Crystal  Case  Theory  Remark  Result
clean ruthenium (0001) surface  reaction CoCp(CO)2 → CoCp(CO)2* (between the inhibitors; CoCp(CO)2 = dicarbonyl(cyclopentadienyl)cobalt) at a full inhibitor layer of (dimethylamino)trimethylsilane (bound by SiMe3(NMe2) → SiC5H14N* + ½ H2; 1.9 per nm²), 1.57 nm² cell  rev-vdW-DF2//r2SCAN+rVV10  not checked against measurements; its electronic state is in doubt; other bonds change too; the inhibitors move aside, over an unknown barrier  energy of the adsorbed products relative to the separated reactants -2.15 eV
Al–I bond scission of AlI* to Al* + I* over Mo(110)  -  RPBE//rev-vdW-DF2  this method puts whole depositions too far uphill  surface reaction energy ΔE, each adsorbate in its own cell -0.48 eV
densified form of amorphous SiO2  reaction Si-O + H2O → Si-OH + H-O of one molecule with one Si-O bond, at one 1.62 Å bond picked as typical, with the attacked Si bonded to 4 O, and the leaving O to 2 Si at an angle of 137° to the bond  rev-vdW-DF2 on r2SCAN+rVV10 geometries  the same calculation in r2SCAN+rVV10 missed its lab check on reaction energies; the glass is a bond-switching model; other bonds change too; the attacked bond doesn't fully break  energy change on reaction, starting from the free gas and the gas-free glass (negative when favoured) 0.89 eV
OH-terminated amorphous Al2O3 (7.2 OH nm⁻²)  reaction OH* + MeSO3H → O3SMe* + H2O (MeSO3H = methanesulfonic acid), 1.11 nm² cell  rev-vdW-DF2//r2SCAN+rVV10  not checked against measurements; one patch of a glass that a learned potential made; the slab has a lower form  energy of the adsorbed products relative to the separated reactants -1.49 eV; ΔE_rxn (separated reactants → separated products) -0.17 eV; ΔE_des (gaseous product) 1.31 eV
β-phase Si3N4 (0001) facet with areal densities [Cl] = 6.0 nm⁻² and [NH] = 6.0 nm⁻²  reaction aniline → NHPh* + H* (by N-H scission, opening one of the surface's Si-N bonds), 1.50 nm² cell  HSE06-D3(BJ)//r2SCAN+rVV10  not checked against measurements  energy of the adsorbed products relative to the separated reactants 0.94 eV
the reaction CHC(C)OH* → CHC(C)O* + H* on Cu(111)  -  RPBE//rev-vdW-DF2  not checked against measurements  surface reaction energy ΔE, each adsorbate in its own cell 0.68 eV
the reaction (Cp)* → cyclo[CCHCHCHCH]* + H* on Rh(111) precovered with 9.9 O per nm²  1.01 nm² cell  rev-vdW-DF2  not checked against measurements; the layer rearranges into a higher form than its reference, and a lower one may exist; the search may have missed a lower arrangement of the layer  surface reaction energy ΔE, each adsorbate in its own cell 1.20 eV
fluorinated m-HfO2(-111) with 18.3 F/nm²  ligand transfer F* + NbCl5 → Cl* + NbFCl4, which hands Cl to a top Hf atom (originally bonded to 5 F and 3 O), 1.31 nm² cell  HSE06-D3(BJ)//r2SCAN+rVV10  not checked against measurements; the product has a lower form; the starting site has a lower form; the surface is metastable, as it has a lower form  ΔE_rxn (separated reactants → separated products) 0.46 eV; energy to desorb the gaseous product 1.62 eV